With TASK, we obtain for the (010) face of AlInBP$_3$ (#44) (7.4 Å slab) an EA of 4.6 eV.
With HISS+SOC, we obtain for the (100) surface of In2GaAsSb2 (I-4m2) (6.6 Å film) an EA of 4.4 eV.